{"compound": "Sc₂InAl₂N₅", "space_group": "R3m, #160", "system": "R3m order with 12% unlike pairs", "method": "vdW-DF-cx", "remark": "doubtful: it includes the strain energy of another functional's geometry", "energy relative to the R-3m order with 0% unlike pairs [meV/atom]": -9.207}